At the PET-MAD corrected by r2SCAN, by classical dynamics level, Na4BaO3 [R-3] (element: Na, temperature: 600, vacancies: 2) (remark: the mean slope of a curved Arrhenius plot) shows a Na diffusion activation energy Ea (2% of Na sites vacant, MD with a DFT-corrected MLIP) of 0.32 eV.